Calculated properties

| Formula | Space group | System | Theory | Remark | Bulk modulus B [GPa] |
|---|---|---|---|---|---|
| Ga5CuRu4 | P4/mmm | - | PET-MAD-S 1.6 (machine-learned potential) | - | 167 |
| AlSc2Si2 | Immm | - | DFT-r2SCAN | - | 106 |
| cesium hexabromotungstate(IV) (Cs2WBr6) | Fm-3m | - | MACE-MPA-0 (machine-learned potential) | - | 7 |
| CdGeS2 | P4/mmm | - | PET-OMat-S (machine-learned potential) | - | 67 |
| NbMn2CaO6 | P1 | - | DFT-PBEsol | - | 130 |
| Zr3Rh | Pm-3n | on the lattice of Nb3Rh | DFT-PBEsol | - | 234 |
| PtWGe | Pnma | - | DFT-r2SCAN | doubtful: the cell's symmetry or starting geometry may have kept it from a lower structure | 243 |
| Sc4BSb2 | I4/mmm | - | SevenNet-0 (machine-learned potential) | - | 74 |
| Ga3LiCa | I-4m2 | - | PET-MAD-S 1.6 (machine-learned potential) | - | 50 |
| InGeBi | Cm | - | DFT-PBEsol | - | 51 |
| strontium arsenide (Sr3As2) | Fdd2 | - | PET-OMat-S (machine-learned potential) | - | 28 |
| boron monoselenide (BSe) | R3m | - | DFT (LDA) | - | 52 |
| ZrTeSe4 | C2/m | - | PET-MAD-S 1.6+D3(BJ) (machine-learned potential) | - | 29 |
| ZrPbSe3 | Pnma | - | PET-OMAD-S (machine-learned potential) | - | 27 |
| Rb2AgCoCl6 | P-3m1 | - | DFT (LDA) | - | 20 |
| CuCo4Ti | F-43m | - | SevenNet-l3i5 (machine-learned potential) | - | 156 |
| Pt3CrY2Si4 | P-4m2 | - | SevenNet-l3i5 (machine-learned potential) | - | 144 |
| aluminum telluride (Al2Te3) | I41md | - | DFT-PBEsol | - | 19 |
| Ti2S | P63/mmc | - | DFT-PBEsol | - | 136 |
| SnRuLa3 | Pm-3m | - | PET-OMat-S (machine-learned potential) | - | 49 |
| CdZn4Sc6Si | Cmmm | - | PET-MAD-S 1.6 (machine-learned potential) | - | 76 |
| TaSi3C2Ge2 | P-4m2 | - | PET-MAD-S 1.6 (machine-learned potential) | - | 147 |
| Pt2ZnPb2 | P-3m1 | on the lattice of Pt2ZnGa2 | PET-OMat-S (machine-learned potential) | - | 288 |
| CrPtF6 | P-1 | on the lattice of CuPtF6 | DFT-PBEsol | - | 42 |